Calculated properties

According to GGA-PBEsol, Pb6Sn2Se3Te5 (space group Amm2) has an a-axis length of 4.442 Å, a b lattice parameter of 8.882 Å, a length of lattice vector c of 25.10 Å, a volumetric mass density of 7.900 g cm⁻³, a mean nearest-neighbour distance of 3.076 Å and an average nearest-neighbor distance around Sn (CN = 6) of 3.128 Å.

According to GGA-PBEsol, Sn substituting for Bi in BiRuO3 (space group R3c) (1 in 6) has an a-axis length of 5.724 Å, a length of lattice vector c of 12.30 Å, an average bond length at the dopant site (6 nearest neighbors) of 2.289 Å and a relative change in volume per atom of -1.300 %.

At the GGA-PBEsol level, Au₂Cu (space group P3̄m1, trigonal) shows an a-axis length of 2.832 Å and a length of lattice vector c of 6.632 Å.

At the GGA-PBE level, a N-for-O substitution in Ba₂ZrTiO₆ (space group Fm3̄m, cubic) (8.33% N doping) shows an a-axis length of 8.294 Å, an average bond length at the dopant site (2 nearest neighbors) of 2.108 Å and a relative change in volume per atom of 1.220 %.